{"compound": "amorphous In-Ga-Zn oxide (In:Ga:Zn = 1:3:2)", "system": "24 Zn atoms, defect-free, quenched sample 3", "method": "DFT-r2SCAN", "remark": "not checked against measurements; a learned potential made the glass", "atom-to-atom spread (1σ) of the initial-state Zn 1s shift [eV]": 0.33, "minimum initial-state ΔBE(Zn 1s) referenced to the average BE [eV]": -0.68, "max. initial-state Zn 1s BE shift (vs. the mean of these Zn atoms) [eV]": 0.72}